{"formula": "P segregated to the coincidence interface between Rh(111) and TiN(001)", "case": "one solute atom per 1.00 nm², matched at 16:11 surface cells, rotated by 4.3°, TiN strained by 2.4% and -0.8%", "xc": "RPBE", "remark": "the same calculation in r2SCAN missed its lab check; an idealized interface, with no sites tried inside the TiN", "solute-induced change in the work of separation per solute atom in the Rice-Wang model, solute on the TiN side after fracture (negative = embrittling) [eV]": 1.35}
{"formula": "Y in bcc Mo at the Σ = 3 symmetric tilt boundary, GB plane (111), rotation axis [1-10]", "case": "one solute atom per 0.69 nm²", "xc": "DFT (PBEsol)", "remark": "only its sign in r2SCAN was checked against measurements", "Rice-Wang strengthening energy per solute atom (positive = strengthening, negative = embrittling), solute in its most stable site on either fracture surface [eV]": -2.12}